Compound & Space group & Method & Result \\
\hline
trigonal BaAlSiH & P3m1 & r2SCAN meta-GGA & electron occupation of the 1s subshell per hydrogen atom 1.3; occupied H 1s band center relative to the valence band maximum -4.23 eV \\
trigonal LaYPt$_2$Ga$_2$ & P$\bar{3}$m1 & r2SCAN meta-GGA & real permittivity ε′ at 633 nm -4.5; imaginary permittivity ε″ at 633 nm 10 \\